Computed values

Within transition-state theory on RPBE with r2SCAN+rVV10's prefactor, an isolated Mo adatom at the A-type step (square microfacet) of Ir(111) (remark: the same calculation in r2SCAN+rVV10 missed its lab check on barriers; the prefactor is assumed, and may be tenfold off) is found to have a frequency per pathway of exchange descent at the step edge at 25 °C of 700 s⁻¹, a frequency per pathway of exchange descent at the step edge at 100 °C of 63000 s⁻¹, a frequency per pathway of exchange descent at the step edge at 250 °C of 1.1e+07 s⁻¹ and a frequency per pathway of exchange descent at the step edge at 400 °C of 1.8e+08 s⁻¹.